DFT results

ordered Ge0.25Si0.75 in P-4m2, Gd(Si), at the 2g position of the ordered alloy, a site surrounded by 2 Si and 2 Ge atoms at 2.38 Å on average; r2SCAN with HSE06 band edges (remark: this method missed its lab check; 4f levels left out); charge-state transition level (+/0) referenced to the VBM 0.29 eV; charge-state transition level (+/0) under the CBM 0.64 eV; charge-state transition level (0/-) referenced to the VBM 0.55 eV; charge-state transition level (0/-) under the CBM 0.37 eV
bixbyite In2O3 in Ia-3, Cu on In's site, charge 0, spin 1, on the In site with 6 O at a mean 2.18 Å, about S6 symmetry, nucleus: O with 4 In at 2.14 to 2.21 Å, 4.52 Å from the atom with the most spin, mean of 6 alike; hybrid DFT (HSE06); ¹⁷O isotropic hyperfine coupling constant -0.55 MHz; b(¹⁷O) in A∥ = a + 2b -0.74 MHz; e²qQ/h for ¹⁷O 1.28 MHz; asymmetry parameter η 0.39; N↑ − N↓ in the atom's Voronoi cell 0.007 electrons; net p-electron spin within the atom's projector augmented-wave sphere 0.007 electrons
a-InGaZnO (In:Ga:Zn = 5:1:6), O atom (bonded to 1 In, 1 Ga and 1 Zn; to 1 In, 1 Ga and 2 Zn without the defect; 2.90 Å from the defect) at interstitial H (charge -1; as a hydroxyl; nearest metals Zn at 2.3 Å, Zn at 2.3 Å, Zn at 2.5 Å, In at 2.6 Å and Ga at 2.7 Å); DFT (r2SCAN) (remark: such values missed their lab check; a learned potential made the glass; it may ionize in a larger cell; metals trap two of the electrons, and in HSE06 such forms are almost never as stable as charge +1; includes a lasting rearrangement of the glass); ¹⁷O quadrupolar coupling constant C_Q 5.13 MHz; electric field gradient asymmetry parameter 0.40
the reaction CH3C(O)CHC(CH2)O* + O* → CH2C(O)CHC(CH2)O* + OH* on Mo(321); optB88-vdW//rev-vdW-DF2 (remark: not checked against measurements); surface reaction energy ΔE, each adsorbate in its own cell 0.42 eV
α-quartz SiO2 in P3221, Zr on Si's site, charge -1, spin 1/2, about C2 symmetry, nucleus: Si with 4 O at 1.60 to 1.62 Å, 4.96 Å from the atom with the most spin, mean of 2 alike; PBEsol on HSE06 geometries (remark: a lower, rearranged state exists; the isotropic part lacks core polarization); ²⁹Si a_iso -12.3 MHz; axial component b of the ²⁹Si hyperfine tensor (A∥ = a + 2b) -0.23 MHz
Cu2O(100) surface bearing 5.6 bridging OH groups per nm², representing the native oxide of copper, tetrakis(dimethylamido)hafnium adsorbed on a full inhibitor layer of ethanol (bound by EtOH + OH* → C2H5O* + H2O; 5.6 per nm²), slab cell with a surface area of 1.43 nm²; optB88-vdW//r2SCAN+rVV10 (remark: not checked against measurements); molecular ΔE_ads (negative for binding) -0.79 eV
CuAl2 in I4/mcm, Ru on Al's site; RPBE on r2SCAN geometries (remark: not checked against measurements); solution energy of Ru relative to bulk Ru and bulk Al 0.21 eV
pair of neutral Si and Hf atoms in vacuum, lowest state found, impact parameter b = 0, vs. E_cm; scalar-relativistic LDA (remark: not checked against measurements); distance of closest approach at 300 eV 0.787 Å; distance of closest approach at 1000 eV 0.557 Å; distance of closest approach at 3000 eV 0.3889 Å
a vacancy of Sb beside a vacancy of Sb in free-standing monolayer antimonene (buckled honeycomb); r2SCAN+rVV10 (remark: depends on the cell's size; not checked against measurements); binding energy of the complex (positive if bound) for neutral pair from neutral constituents 1.40 eV
bare Si(100), with buckled dimers (p(2×2)), one impact of a neutral 50 eV Ar atom, incident at 55° from the normal, on a line that passes 0.80 Å from Si at the top and 1.31 Å from Si 1.4 Å below the top, slab at 0 K, depths below the host's highest atom, negative above it; r2SCAN molecular dynamics (remark: one trajectory, not a mean); slab KE at t = 23.5 fs 19.34 eV; slab KE at t = 30.1 fs 22.55 eV; slab KE at t = 49 fs 13.84 eV; slab KE at t = 68.2 fs 18.47 eV; slab KE at t = 93.7 fs 8.76 eV; slab KE at t = 112.8 fs 6.28 eV
the reaction TiF2* → TiF* + F* on Si/Ti-terminated Ti5Si3(0001); r2SCAN+rVV10//rev-vdW-DF2 (remark: this method puts whole depositions too far uphill; run without spin, with rev-vdW-DF2's change with spin added; the program warned about an electronic state); surface reaction energy ΔE, each adsorbate in its own cell -0.31 eV
transition state of the gas-phase reaction HN(CH3)2 + Si(OCH3)(OSiH3)3 → CH3OH + Si(OSiH3)3(N(CH3)2), singlet path, step 2 of 2; second reactant: a molecular model of a methoxy group; surface modeled: silica; ωB97X-D3(BJ); magnitude of ν_imag 286 cm⁻¹; overall charge on the first reactant's atoms by Hirshfeld (stockholder) partitioning 0.33 e